DFT results

| compound | symmetry | method | net magnetization [Bohr magnetons per atom] |
|---|---|---|---|
| InGaTeSe4 | Cc | DFT-r2SCAN | 0.00 |
| As2Te2Se | R-3m | HSE06+D3 | 0.00 |